Simulation summary

crystal; case; functional; remark; stable charge state across the 4H-SiC band gap [e]
O dangling bond (backed by one Si) with added H near the interface of SiO2 on the polar faces of 4H-SiC; 3.3 Å into the a-SiO2 from interface 1, (0001) Si face of 4H-SiC in contact with SiO2; DFT-r2SCAN; "one site in one model; shallow levels aren't counted; a lower structure may be missing"; 0.00